| Crystal | Space group | System | Method | Work function [eV] |
|---|---|---|---|---|
| gamma2-CoZn13(001) slab | - | top layer a half layer of Zn, then 2 Zn | DFT-r2SCAN | 4.31 |
| Mo2Cu3Ga8(110) slab | I-43d | top layer Mo, then CuGa2 | DFT-r2SCAN | 4.46 |
| LaMnIrSi2(101) slab | I-4m2 | top layer La, then Ir | DFT-r2SCAN | 2.08 |
| Y10RhAl3(10-10) slab | P63/mmc | top layer 2 Y, then Y | DFT-r2SCAN | 2.71 |
| La5Cu4AuAl15(001) slab | I4mm | top layer La, then Al, 2 Al, Cu, La, Al, 2 Al, Cu, La, Al, 2 Al, Cu, La, Al, 2 Al and Cu | DFT-r2SCAN | 2.59 |
| YRhGe2(001) slab | Immm | top layer a half layer of Y, then 2 Ge | DFT-r2SCAN | 2.79 |
| Ta6VPt | Pm-3 | (100) surface, ending in Ta over Ta2V | DFT-r2SCAN | 3.93 |
| MnPdSi(0001) slab | P-62m | top layer Pd3Si2, then Mn3Si | DFT-r2SCAN | 4.82 |